DFT results

According to PBEsol on HSE06 geometries, the In–Mn complex (In_{Ga}–Mn_{Ga}) in gallium nitride (charge +1, spin 3/2, about C1 symmetry, nucleus: Mn with 4 N at 1.86 to 1.93 Å, part of the defect and with the most spin) (remark: not checked against measurements) has a ⁵⁵Mn NQCC (eQV_zz/h) of -38.5 MHz.